crystal & symmetry & theory & remark & magnetization M [μ_B/atom] \\
\hline
ScRhSi & Pnma & DFT-r2SCAN & - & 0.00 \\
VGaFe3O8 & Cm & r2SCAN+U & - & 0.46 \\
Ta5C3 & R-3m & DFT-r2SCAN & - & 0.00 \\
HfNi2O5 & Pbam & DFT-HSE06 & - & 0.00 \\
Sn3Mn5Zr2 & I4/mmm & DFT-r2SCAN & the magnetic order is undecided & 0.00 \\
CuPdMg & Imma & DFT-r2SCAN & - & 0.00 \\
IrBa3O5 & P4212 & DFT-r2SCAN & - & 0.00 \\
Fe8CaAs25 & Pm-3 & DFT-r2SCAN & - & 0.00 \\
MnNb3P4 & P-6m2 & r2SCAN+rVV10 & - & 0.00 \\
NbHgSe3 & Cmcm & r2SCAN+rVV10 & - & 0.00 \\
Li4Pm2TlIn & P4/mmm & r2SCAN+rVV10 & 4f moments left out & 0.00 \\
Mo3C2 & Fddd & DFT-r2SCAN & - & 0.00 \\
La4SbO4I & C2/m & DFT-r2SCAN & - & 0.00 \\
Cu2WScC & P3 & DFT-r2SCAN & the magnetic order is undecided & 0.03 \\
Pd2CaSrO5 & P21212 & DFT-r2SCAN & - & 0.00 \\
Pd6FeTm & P4/mmm & DFT-r2SCAN & 4f moments left out & 0.54 \\